ωB97M-V//PBE0-D3(BJ) gives the gas-phase reaction Mo(CO)5(NMe3) → Mo(CO)5 + NMe3 (remark: this method missed its lab check) a ΔH_diss(298 K) of the bond of 126.7 kJ mol⁻¹, a reaction Gibbs energy, Δ_rG, at T = 298 K and p = 1 bar of 80 kJ mol⁻¹, a reaction Gibbs energy, Δ_rG, at T = 500 K and p = 1 bar of 46 kJ mol⁻¹ and a reaction Gibbs energy, Δ_rG, at T = 700 K and p = 1 bar of 13 kJ mol⁻¹. ωB97M(2)//PBE0-D3(BJ) predicts that the gas-phase reaction TeH(OH) → TeH + OH (remark: not checked against measurements; spin-orbit coupling is treated only roughly) has a ΔH_diss(298 K) of the bond of 253.6 kJ mol⁻¹.